| compound | symmetry | method | cell volume per atom [Å3/atom] |
|---|---|---|---|
| Cu2HfRuS5 | R3m | r2SCAN+rVV10 | 17.7 |